DFT results

At the r2SCAN level, Cd on Ta's site in TaB2 (P6/mmm) (remark: not checked against measurements; the ideal crystal is unstable in this method) shows a solution energy (against bulk Cd and bulk Ta) of 4.50 eV.
At the ωB97M-V/SMD//B3LYP-D4 level, Si–Ge bond oxidation in SiH₂(GeH₃)-GeH₃ (SiGe cluster model) by aqueous H₂O₂ (explicit solvation by 6 extra waters, 1 molar etchant, oxidation in more than one elementary step) (remark: this method missed its lab check; the change with temperature is unreliable; ωB97M-V's barriers for Ge and SiGe are far above those from measured etch rates) shows a Gibbs energy barrier at 80 °C (largest rise from the reactants or any minimum reached first) of 135.0 kJ/mol and a log10 of the Eyring rate per bond in s⁻¹ (80 °C, 1 mol/L of etchant) of -7.1.
At the PBEsol ΔSCF on r2SCAN+rVV10 geometries level, a surface In atom (bonded to 2 As, and to 2 O of the adsorbate; 0.7 Å below the adsorbate-free surface's top heavy atom) beside intact adsorbed RuO4 on bare, unpassivated (110) In₀.₅Ga₀.₅As (adsorbed at an areal density of 0.69/nm²) (remark: its lab check passed, but had no case like this; the alloy is an ordered stand-in; a bond of the surface opens) shows a core-level In 3d5/2 binding-energy shift (relative to the substrate's own line) of 0.39 eV.
According to r2SCAN+rVV10, a wurtzite-phase Zn₀.₆₇Mg₀.₃₃O(0001) layer between two gold (111) contacts held at the same potential (8-cation-layer monodomain film, zigzag-chain ordering of the minority cation, abrupt interfaces, face-centered cubic gold strained to match) (remark: not checked against measurements; an electrode reconstructed) has an out-of-plane electric field in the film (negative if it opposes the polarization) of -3.5 MV/cm.
At the HSE06 level, Fe on Ga's site next to Sn on Ga's site in beta-Ga2O3 (C2/m) (charge +1, spin 5/2, on the Ga site with 6 O at a mean 2.00 Å and the Ga site with 6 O at a mean 2.00 Å, about C1 symmetry, nucleus: Fe with 6 O at 1.93 to 2.18 Å, part of the defect and with the most spin) (remark: transition-metal guests' couplings missed their lab check; the orbital term is left out, and may be large) shows an isotropic ⁵⁷Fe hyperfine coupling a of -20.6 MHz and an axial ⁵⁷Fe hyperfine coupling b (A∥ = a + 2b) of 0.10 MHz.
According to r2SCAN ΔSCF on r2SCAN+rVV10 geometries, a Hf atom (bonded to 3 N and 2 C, and to 2 O of the surface) of intact adsorbed HfCp(NMe2)3 on hydroxylated monoclinic HfO₂(001) surface (7.6 bridging OH/nm²) (adsorbed at an areal density of 0.95/nm²) (remark: not checked against measurements; partly dissociated, with a bond stretched by over 18%; at best metastable, as a reacted form is lower; less sure for a transition metal in a compound) has a core-level Hf 4f7/2 binding-energy shift (relative to Hf bonded to 3 N and 5 C in gaseous HfCp(NMe2)3) of 0.25 eV, an initial-state part of the Hf 4f7/2 shift (relative to Hf bonded to 3 N and 5 C in gaseous HfCp(NMe2)3) of 1.18 eV and a final-state (screening) part of the Hf 4f7/2 shift (relative to Hf bonded to 3 N and 5 C in gaseous HfCp(NMe2)3) of -0.93 eV.
At the HSE06 on r2SCAN geometries level, an H atom (neighbours Ga at 1.62 Å (which has 3 O), In at 2.13 Å (3 O); nearest O at 2.74 and 2.82 Å) at an O vacancy holding one H (charge 0; as H on metal; the missing O was bonded to 1 In, 1 Ga and 1 Zn; nearest metals Ga at 2.0 Å, In at 2.1 Å, Zn at 2.5 Å, Zn at 3.3 Å and Zn at 3.7 Å) in amorphous oxide with a metal composition of In:Ga:Zn = 5:1:6 (remark: not checked against measurements; a learned potential made the glass; it may ionize in a larger cell; this form is never the stable one in HSE06) shows an isotropic ¹H hyperfine coupling of 91 MHz, a principal ¹H hyperfine value (smallest in size) of 86.0 MHz, a principal ¹H hyperfine value (middle in size) of 89.0 MHz and a principal ¹H hyperfine value (largest in size) of 98.0 MHz.
According to r2SCAN, Y migration by the vacancy mechanism in ZrC (Fm-3m) (on Zr's site, paired with a vacancy of Zr, rich limits set by the pure elements or spontaneous vacancies, ignoring other compounds) (remark: this method missed its lab check; a lower path may be missing; diffusion in real samples may be far faster) has an activation energy of diffusion with equilibrium vacancies (Zr-rich) of 11.62 eV and an activation energy of diffusion with equilibrium vacancies (C-rich) of 10.48 eV.
At the HSE06 level, an Al vacancy in the near-interface region of SiO₂ on polar-face Al₀.₂₅Ga₀.₇₅N (5.9 Å into the Al₀.₂₅Ga₀.₇₅N from interface 1, the metal face, (0001), of Al₀.₂₅Ga₀.₇₅N against SiO₂, site bonded to 4 N) (remark: one site in one model; a metastable level; the defect moves or rebonds away from this site; not converged with the cell's size; a broken-symmetry spin state; this method missed its lab check) shows a transition level above valence band of Al0.25Ga0.75N (+2/+1) of 1.23 eV, a transition level below conduction band of Al0.25Ga0.75N (+2/+1) of 2.49 eV, a transition level above valence band of amorphous SiO2 (+2/+1) of 2.12 eV and a transition level below conduction band of amorphous SiO2 (+2/+1) of 5.35 eV.
According to r2SCAN+rVV10, the reaction Si-O + HCl → Si-Cl + H-O of one molecule with one Si-O bond in borosilicate glass with four B to 15 Si (modelled as Si30B8O72) (at one 1.63 Å bond picked for a low product, with the attacked Si bonded to 4 O, and the leaving O to 1 B and 1 Si at an angle of 137° to the bond, at the transition state) (remark: the glass is a bond-switching model) has a distance from the attacked Si to the leaving O of 1.80 Å, a distance from the attacked Si to the molecule's Cl of 2.75 Å, a distance from the molecule's Cl to the transferred H of 1.57 Å and a distance from the leaving O to the transferred H of 1.14 Å.
According to r2SCAN, an O atom (bonded to 4 Zn; 2.91 Å from the defect) at an O vacancy holding one H (charge -1; as H on metal; the missing O was bonded to 1 In and 3 Zn; nearest metals Zn at 1.6 Å, Zn at 1.9 Å, In at 2.1 Å, Zn at 2.5 Å and Zn at 3.1 Å) in amorphous In-Zn mixed oxide with a molar In-to-Zn ratio of 1:5 (remark: such values missed their lab check; a learned potential made the glass; it may ionize in a larger cell; metals trap two of the electrons, and in HSE06 such forms are almost never as stable as charge +1; the sign means little, as η is near 1) has a quadrupole coupling C_Q of ¹⁷O of -2.27 MHz and a field-gradient asymmetry η of 0.98.
At the r2SCAN level, a Ti atom (bonded to 1 O at 1.92 Å and 4 N at 2.00 to 2.29 Å; bonded to the added N; in the electrode's outer plane that the polarization points away from) at interstitial N (1.4 Å outside the electrode's outer plane that the polarization points away from) in a stack of orthorhombic Hf₀.₅Zr₀.₅O₂ slab between the (111) surfaces of two TiN electrodes, with a further 5.6 O atoms per square nanometre (remark: one small model of the interface; the oxide has a head-to-head domain wall; includes a wider rearrangement of the stack; atoms move off their sites) shows a Bader charge of Ti (ground state) of 1.78 e.
According to one-shot HSE06 on r2SCAN+rVV10 orbitals and geometries, an unsupported (101) nanosheet comprising 6 cationic layers of t-HfO₂ (P42/nmc) (indexed on a 3.6 × 3.6 × 5.2 Å cell, with 2 H2O taken up on each face, doped with 1 Al for Hf and 1 interstitial H per 45 Å² cell, dopants in the outermost cation layer at the face with the lower vacuum level before doping) (remark: the same calculation in r2SCAN+rVV10 missed its lab check; the doped film is only metastable; the doped film is only metastable with the dopants in the middle) has a segregation energy from the film's middle (negative if favorable) of -1.484 eV per Al.
According to r2SCAN with HSE06 band edges + a polaron self-interaction correction, Li on the Mg site in MgO₂Zn (Pmc2₁) (ordered phase of the alloy) (remark: such peaks were too low in GaN; this method missed its lab check on levels) has an emission peak if radiative (electron capture at charge 0) of 1.83 eV.
According to optB88-vdW//rev-vdW-DF2, the reaction Mo(C₆H₆)(CO)₃* → Mo(cyclo[CCHCHCHCHCH])(CO)₃* + H* on the (110) surface of Mo precovered with 9.1 NH per square nanometre (supercell area of 1.75 nm²) (remark: the same calculation in rev-vdW-DF2 missed its lab check on clean surfaces' barriers; the layer rearranges into a lower form than its reference; the barrier may be too high, as the path starts above the reactants' lowest state; counts from the reactant's rearranged layer; the top may be too high, as its layer is in a higher form than the reactant's) has an activation barrier from the adsorbed reactant of 1.50 eV.
At the collision-limit rate theory on PW6B95-D3(BJ)//ωB97X-D3(BJ) level, the reaction YCl₃(g) + SiH₂Cl₂(g) → Y(SiHCl₂)Cl₂(g) + HCl(g) (remark: not checked against measurements; no saddle was found, and the real rate may be far lower; a species has a lower isomer; an atom bridges the metal and another atom in the product) shows a log10 of an upper bound on the rate constant in cm³ molecule⁻¹ s⁻¹ (100 °C, high-pressure limit) of -30.6, a log10 of an upper bound on the rate constant in cm³ molecule⁻¹ s⁻¹ (200 °C, high-pressure limit) of -26.2, a log10 of an upper bound on the rate constant in cm³ molecule⁻¹ s⁻¹ (300 °C, high-pressure limit) of -23.3 and a log10 of an upper bound on the rate constant in cm³ molecule⁻¹ s⁻¹ (400 °C, high-pressure limit) of -21.2.
According to rev-vdW-DF2, the reaction Rh(CH2CHCH2)(CO)2* → Rh(CH2CHCH)(CO)2* + H* on Rh(111) precovered with 7.9 O per nm² (1.01 nm² cell) (remark: this method missed its lab check on clean surfaces' barriers; the layer rearranges into a higher form than its reference, and a lower one may exist; the barrier may be too high, as the path starts above the reactants' lowest state; the search may have missed a lower arrangement of the layer) has an activation barrier from the adsorbed reactant of 1.60 eV.
At the PBE0-D3(BJ)/SMD//B3LYP-D4 level, H₃PO₄-mediated Si–O bond scission in the SiO₂ model cluster SiF₃-OSiH₃ in water (1 extra explicit H2O, 1 M etchant, associative mechanism) (remark: this method missed its lab check) shows a Gibbs energy of the fourth intermediate relative to the separated reactants (adduct, 25 °C) of 50.2 kJ/mol, a Gibbs energy of the fifth transition state relative to the separated reactants (Si-O breaks, 25 °C) of 62.7 kJ/mol and a Gibbs energy of the product complex relative to the separated reactants (25 °C) of 35.4 kJ/mol.
At the HSE06 on r2SCAN+rVV10 geometries level, the (11-20)-oriented 180° wall in LiTaO₃ (R3c) (the Y wall) (remark: not checked against measurements) shows a barrier for the whole wall to move one step of 19.9 mJ/m².
At the HSE06 level, Ta hopping between interstitial positions in hexagonal La₂O₃ (path: the lowest for long-range travel within one plane, charge +2) (remark: not checked against measurements) shows a migration barrier of 2.32 eV.
According to rev-vdW-DF2//r2SCAN+rVV10, the etch step (*N)2(*NH)SiF + HF(g) + H2O(g) → (*N)(*NH)SiF2 + *NH + H2O(g) (HF breaking the Si-N back bond (to *N), with H2O as the proton's relay) on β-Si₃N₄(0001) with surface densities of 6.0 NH₂/nm² and 6.0 NH/nm² (1.50 nm² supercell) (remark: r2SCAN+rVV10 missed its lab check on barriers; a barrierless path may exist; a better way to the gas may need less; a higher saddle may lie on the way; the saddle covers only a later part of the step) has an overall barrier (largest rise from any state to a later one, desorption included) of 1.53 eV.
At the rev-vdW-DF2 level, an ordered monolayer of the sulfonic acid C12H26O3S (R-SO3H → RSO3* + ½ H2, R = dodecyl) on bare Al(111) (4.15 molecules per nm², 2 per cell) (remark: this kind of calculation missed its lab check; such tilts were far too large) shows a mean tilt of the tails from the surface normal of 42 degrees.
At the PBEsol on HSE06 geometries level, Os on the Al site in alpha-Al₂O₃ (charge +2, spin 3/2, about C3 symmetry, nucleus: Os with 6 O at 1.91 to 1.96 Å, part of the defect and with the most spin) shows a net spin on the atom (in its Voronoi cell) of 1.862 electrons.
At the r2SCAN level, an O atom (neighbours Zn at 1.91 Å (which has 3 O), In at 2.23 Å (6 O), In at 2.24 Å (6 O); 2.44 Å from the defect) at an O vacancy with one H 3.3 Å away (charge 0; as H on metal; the missing O was bonded to 1 In, 1 Ga and 1 Zn; the metals nearest to the vacant site are In at 1.7 Å, Zn at 2.1 Å, In at 2.2 Å, Ga at 3.4 Å and In at 3.5 Å) in amorphous oxide with a metal composition of In:Ga:Zn = 2:1:2 (remark: a learned potential made the glass; this form is never the stable one in HSE06) shows a net s spin on the atom (in its PAW sphere) of 0.003 electrons and a net p spin on the atom (in its PAW sphere) of 0.050 electrons.